Simulation summary

rVV10 predicts that HfZrSe<sub>2</sub>Te<sub>2</sub> (space group P2/m) has a density of electronic states g(E) within roughly 0.2 eV on either side of the Fermi level of 0.181 states/eV per atom, a modulus of rigidity (Hill average) of 19.57 GPa, a Hill-averaged Young's modulus of 48.57 GPa and a ν<sub>H</sub> of 0.241. r²SCAN+rVV10 gives Mo<sub>2</sub>Si (space group I4/mcm) (+1.8% shear, axes [100] and [001]) a density of electronic states g(E) within roughly 0.2 eV on either side of the Fermi level of 0.722 states/eV per atom. LDA predicts that Sn<sub>2</sub>S<sub>2</sub>SeTe (space group P3m1) (uniaxial strain ∥ [1-100]: -0.5%) has a density of electronic states g(E) within roughly 0.2 eV on either side of the Fermi level of 0.236 states/eV per atom. r²SCAN+SOC gives TiRu<sub>7</sub> (space group Cmm2) a density of electronic states g(E) within roughly 0.2 eV on either side of the Fermi level of 0.857 states/eV per atom. r²SCAN gives Ag<sub>2</sub>Cu<sub>3</sub>Al<sub>2</sub> (space group C2/m) (uniaxial strain ∥ [001]: -1%) a density of electronic states g(E) within roughly 0.2 eV on either side of the Fermi level of 0.251 states/eV per atom, an E<sub>strained</sub> − E<sub>unstrained</sub> of 0.243 meV atom⁻¹ and an applied uniaxial stress (σ > 0 for tension) of -0.184 GPa. MS2 predicts that tungsten dioxide (space group Fm-3m) (-0.5% (001) biaxial strain) has a density of electronic states g(E) within roughly 0.2 eV on either side of the Fermi level of 1.466 states/eV per atom and a mean Fermi speed of 1.953 10⁵ m/s. LDA (VWN) gives Sc<sub>2</sub>AsTe (space group R-3m) a density of electronic states g(E) within roughly 0.2 eV on either side of the Fermi level of 0.487 states/eV per atom and a mean Fermi speed of 4.479 10⁵ m/s. HISS predicts that VWCN (space group Amm2) has a density of electronic states g(E) within roughly 0.2 eV on either side of the Fermi level of 0.066 states/eV per atom. GGA-PBEsol gives Nb2Co (space group I4/mcm) a density of electronic states g(E) within roughly 0.2 eV on either side of the Fermi level of 0.890 states/eV per atom, an intraband plasma frequency ω<sub>p</sub> (isotropic average) of 3.660 eV, a basal-plane Drude plasma energy ħω_p of 3.645 eV, an intraband plasma frequency ω<sub>p</sub> (E ∥ c) of 3.691 eV, a ⟨ρλ⟩ (orientational average) of 12.60 10⁻¹⁶ Ω m² and a product of resistivity and electron mean free path in the ab plane of 13.09 10⁻¹⁶ Ω m². r²SCAN+rVV10 gives Ni<sub>3</sub>Sn (space group P6<sub>3</sub>/mmc) a density of electronic states g(E) within roughly 0.2 eV on either side of the Fermi level of 0.570 states/eV per atom. GGA-PBEsol gives NbW5Mo2 (space group I4/mmm) a density of electronic states g(E) within roughly 0.2 eV on either side of the Fermi level of 0.500 states/eV per atom, a modulus of rigidity (Hill average) of 134.8 GPa, a Hill-averaged Young's modulus of 350.8 GPa, a second-order elastic constant C<sub>11</sub> of 510.8 GPa, a second-order elastic constant C<sub>12</sub> of 186.6 GPa and a second-order elastic constant C<sub>13</sub> of 185.2 GPa. HSE06 gives VTaC<sub>2</sub> (space group R-3m) a density of electronic states g(E) within roughly 0.2 eV on either side of the Fermi level of 0.288 states/eV per atom and a mean Fermi speed of 6.458 10⁵ m/s. GGA-PBEsol predicts that hafnium monosilicide (space group Pnma) (in the unit cell of TiSi) has a density of electronic states g(E) within roughly 0.2 eV on either side of the Fermi level of 0.194 states/eV per atom. HSE06 gives NbWAl (space group Cmcm) a density of electronic states g(E) within roughly 0.2 eV on either side of the Fermi level of 0.289 states/eV per atom. r²SCAN gives EuIr<sub>2</sub>Ge<sub>2</sub> (space group I4/mmm) a density of electronic states g(E) within roughly 0.2 eV on either side of the Fermi level of 0.607 states/eV per atom, a spin polarisation in the vicinity of the Fermi level of 56.47 % and a largest local magnetic moment (spin contribution) of 6.808 μ_B. LDA gives WVS3Se (space group P3m1, #156) (+1% biaxial strain in the (0001) plane) a density of electronic states g(E) within roughly 0.2 eV on either side of the Fermi level of 0.416 states/eV per atom, a spin polarisation in the vicinity of the Fermi level of -37.60 % and a largest local magnetic moment (spin contribution) of 0.536 μ_B. r²SCAN predicts that SnHg<sub>3</sub>STe<sub>3</sub> (space group Pmm2) has a density of electronic states g(E) within roughly 0.2 eV on either side of the Fermi level of 0.263 states/eV per atom. r²SCAN predicts that cupric oxide (space group P4<sub>2</sub>/mmc) (uniaxial strain ∥ [001]: +1.2%) has a density of electronic states g(E) within roughly 0.2 eV on either side of the Fermi level of 0.549 states/eV per atom, a mean Fermi speed of 3.020 10⁵ m/s, an intraband plasma frequency ω<sub>p</sub> (isotropic average) of 3.652 eV, a basal-plane Drude plasma energy ħω_p of 3.028 eV, an intraband plasma frequency ω<sub>p</sub> (E ∥ c) of 4.657 eV and a ⟨ρλ⟩ (orientational average) of 12.07 10⁻¹⁶ Ω m². vdW-DF2 predicts that CoPd8 (space group I4/mmm) has a density of electronic states g(E) within roughly 0.2 eV on either side of the Fermi level of 1.470 states/eV per atom, a spin polarisation in the vicinity of the Fermi level of -45.42 % and a largest local magnetic moment (spin contribution) of 2.150 μ_B. LDA predicts that TaMoAs2 (space group Imm2) (+1% biaxial strain in the (100) plane) has a density of electronic states g(E) within roughly 0.2 eV on either side of the Fermi level of 0.368 states/eV per atom, a mean Fermi speed of 4.641 10⁵ m/s, an E<sub>strained</sub> − E<sub>unstrained</sub> of 3.100 meV atom⁻¹ and an average in-plane stress (σ<sub>xx</sub> + σ<sub>yy</sub>)/2 (tensile > 0) of 3.074 GPa. HISS+SOC gives NiSnSb (space group R-3m) a density of electronic states g(E) within roughly 0.2 eV on either side of the Fermi level of 0.391 states/eV per atom. r²SCAN predicts that HfSn<sub>2</sub> (space group Cmcm) (-2.25% (001) biaxial strain) has a density of electronic states g(E) within roughly 0.2 eV on either side of the Fermi level of 0.340 states/eV per atom, an E<sub>strained</sub> − E<sub>unstrained</sub> of 9.276 meV atom⁻¹ and an average in-plane stress (σ<sub>xx</sub> + σ<sub>yy</sub>)/2 (tensile > 0) of -2.942 GPa. r²SCAN-L gives Rh5Ni (space group P4/mmm) (+1% uniaxial strain along [001]) a density of electronic states g(E) within roughly 0.2 eV on either side of the Fermi level of 1.525 states/eV per atom, an E<sub>strained</sub> − E<sub>unstrained</sub> of 0.937 meV atom⁻¹ and an applied uniaxial stress (σ > 0 for tension) of 2.292 GPa. GGA-PBEsol predicts that ZrRhAu<sub>2</sub> (space group P4/mmm) has a density of electronic states g(E) within roughly 0.2 eV on either side of the Fermi level of 1.041 states/eV per atom and a mean Fermi speed of 2.348 10⁵ m/s. OFR2 predicts that FeCr2S4 (space group C2/m) (-0.8% biaxial strain in the (001) plane) has a density of electronic states g(E) within roughly 0.2 eV on either side of the Fermi level of 0.654 states/eV per atom. r²SCAN predicts that Ga4BSb5 (space group R3m) (on the lattice of Al4BSb5) has a density of electronic states g(E) within roughly 0.2 eV on either side of the Fermi level of 0.029 states/eV per atom. r²SCAN predicts that alpha-VIr has a density of electronic states g(E) within roughly 0.2 eV on either side of the Fermi level of 0.504 states/eV per atom and a mean Fermi speed of 3.123 10⁵ m/s. HSEsol gives Tl<sub>2</sub>Ga<sub>2</sub>AlAs<sub>5</sub> (space group R3m) (in the unit cell of Tl<sub>2</sub>Ga<sub>2</sub>AlSb<sub>5</sub>) a density of electronic states g(E) within roughly 0.2 eV on either side of the Fermi level of 0.043 states/eV per atom. WC predicts that CdHgSe<sub>2</sub> (space group P4/mmm) has a density of electronic states g(E) within roughly 0.2 eV on either side of the Fermi level of 0.325 states/eV per atom and a mean Fermi speed of 5.496 10⁵ m/s. BEEF-vdW gives Sc<sub>4</sub>InAl (space group P-6m2) (+3% shear, axes [0001] and [1-100]) a density of electronic states g(E) within roughly 0.2 eV on either side of the Fermi level of 1.393 states/eV per atom, an E<sub>strained</sub> − E<sub>unstrained</sub> of 2.768 meV atom⁻¹ and a tangential stress of 1.325 GPa. optB88-vdW predicts that SrSnP (space group P4/nmm) has a density of electronic states g(E) within roughly 0.2 eV on either side of the Fermi level of 0.279 states/eV per atom. LDA gives Y<sub>3</sub>InO (space group Pm-3m) (in the unit cell of Y<sub>3</sub>AlO) a density of electronic states g(E) within roughly 0.2 eV on either side of the Fermi level of 0.487 states/eV per atom.